formula & space group & system & method & remark & result \\
\hline
HfSnS4 & P-3m1 & Al substituting for Sn, 25% Al & HSE06+D3(BJ) & - & theoretical widest gap near the Fermi level 0.511 eV; theoretical gap between filled and empty levels 0.000 eV \\
TiSn3S2Se6 & - & sheet & HSE06 & - & ionization potential 6.47 eV \\
(110)-oriented Rb2IrO2F4 surface & C2/m, No. 12 & film thickness 5.2 Å & r2SCAN & - & electron affinity 3.91 eV \\
ZrTi3N4 & I4/mmm & (100) surface, 10.8 Å film & LDA & - & density of states within about 0.2 eV of the Fermi level 0.415 states/eV per atom \\
Cu3Al & Pmmn & Au substituting for Al, 1 in 8 & r2SCAN & - & lattice constant a 4.208 Å; lattice constant b 5.163 Å; lattice constant c 4.488 Å; mean distance from the doped site to its 12 nearest neighbours 2.630 Å; change in volume per atom 1.159 % \\
double perovskite NaLa2RuO6 & - & Ca_Na defect, site fraction 1/4 & r2SCAN & not the ground state & lattice constant a 5.626 Å; lattice constant b 5.915 Å; lattice constant c 9.814 Å; mean distance from the doped site to its 6 nearest neighbours 2.274 Å; change in volume per atom 0.589 % \\
(110)-oriented intermetallic Ta2VFe surface & Fm-3m, No. 225 & film thickness 6.5 Å & MS0 & - & work function 4.63 eV \\
Sc2HfB6 (scandium hafnium boride) & P6/mmm, No. 191 & - & HSE12 & - & density of states within about 0.2 eV of the Fermi level 0.187 states/eV per atom \\
intermetallic Ni3CuAl6 & P3m1, No. 156 & - & r2SCAN & - & lattice constant a 4.031 Å; lattice constant c 9.769 Å \\
MgYAu2Zn2 & P-3m1 & Ga substituting for Zn, 1 in 12 & HSE06 & - & density of states within about 0.4 eV of the Fermi level 0.379 states/eV per atom \\
(110)-oriented intermetallic YZrCo2 surface & P4/mmm, No. 123 & film thickness 6.8 Å & LDA & - & density of states within about 0.2 eV of the Fermi level 0.945 states/eV per atom \\
Y2PtTe (yttrium platinum telluride) & R3m, No. 160 & (11-20) facet, film thickness 10.3 Å & r2SCAN & - & density of states within about 0.2 eV of the Fermi level 0.357 states/eV per atom \\
CaGe2O5 & P-1 & Re substituting for Ca, 1 in 4 & OFR2 & doubtful: it includes the strain energy of another functional's geometry & substitution energy 9.58 eV \\
InSiS3 & C2/m, No. 12 & two-dimensional (2D) nanosheet, 2 layers thick & LDA & - & electron affinity 4.74 eV \\
CoI3 (cobalt iodide) & C2/m, No. 12 & H_i^{0} defect, I-rich limit, 32-atom supercell & r2SCAN+rVV10 & - & formation energy 0.86 eV \\
Pd4GeSe8 & R-3m, No. 166 & V_Pd^{0} defect (site 2 of 2), relative to the pure elements, supercell of 26 atoms & vdW-DF-C09 & doubtful: it includes the strain energy of another functional's geometry & formation energy 2.53 eV \\